Computed values

| compound | system | method | remark | ¹¹⁵In quadrupolar coupling constant C_Q [MHz] |
|---|---|---|---|---|
| InGaZnO4 with an amorphous structure | In atom (bonded to 5 O; 3.79 Å from the defect) at an O vacancy holding two H (charge +2; as one H on metal and a hydroxyl; the missing O was bonded to 2 In and 1 Zn; nearest metals In at 2.0 Å, In at 2.3 Å, Zn at 2.7 Å, Ga at 3.4 Å and Ga at 3.6 Å) | HSE06 on r2SCAN geometries | such values missed their lab check, which had only other elements; a learned potential made the glass; the structure isn't a minimum in HSE06 | 226 |